Computed values

* W₃Mo₂Ni(010) surface in Amm2, 9.7 Å film: EAM (force field) surface formation energy 2.64 J/m2